Simulation summary

| formula | case | method | remark | result |
|---|---|---|---|---|
| isolated Hf adatom on an h-BN monolayer | - | PBEsol | the same calculation in r2SCAN+rVV10 missed its lab check on metal adatoms | adsorption energy from the free atom (negative if bound) -1.066 eV |
| amorphous InGaZnO4 of low density (5.53 g/cm³) | O atom (neighbours Zn at 1.92 Å (which has 3 O), In at 2.07 Å (6 O), In at 2.14 Å (4 O); 2.65 Å from the defect) at an O vacancy with one H 2.2 Å away (charge -1; as H on metal; the missing O was bonded to 2 In and 1 Ga; the metals nearest to the vacant site are In at 1.4 Å, In at 1.9 Å, Ga at 2.9 Å, Zn at 3.0 Å and Ga at 3.1 Å) | r2SCAN | such values missed their lab check; a learned potential made the glass; it may ionize in a larger cell; metals trap two of the electrons, and in HSE06 such forms are almost never as stable as charge +1 | quadrupole coupling C_Q of ¹⁷O 4.34 MHz; field-gradient asymmetry η 0.37 |